First-principles data

crystal	case	method	remark	initial-state B 1s BE shift vs. pristine bulk (one atom, 2.9 Å from defect center) [eV]	initial-state B 1s core-level binding-energy shift relative to the perfect crystal, averaged over 2 atoms 3.4 Å from the defect center (3rd highest value among 3 site types at that distance) [eV]	mean initial-state B 1s binding energy shift from the pristine crystal for 2 atoms at 3.4 Å from the defect centre, 2nd highest in value of 3 inequivalent sets there [eV]	initial-state ΔE_B(B 1s) w.r.t. perfect crystal (mean of 2 atoms at r = 3.4 Å from defect center, highest-valued of 3 site types at this r) [eV]	initial-state B 1s BE shift vs. pristine bulk (one atom, 3.8 Å from defect center) [eV]	initial-state B 1s BE shift vs. pristine bulk (one atom, 3.9 Å from defect center) [eV]
c-BN	(Si_{B} + Mg_{B}) complex, charge 0	DFT (r2SCAN)	such values missed their lab check, which had only other elements	-0.16	-0.26	-0.19	0.39	-0.25	0.30